{"formula": "ordered GaP₀.₄As₀.₆", "sg": "#119", "xc": "LDA", "directionally averaged hole effective mass (harmonic mean) [m_e]": 0.134}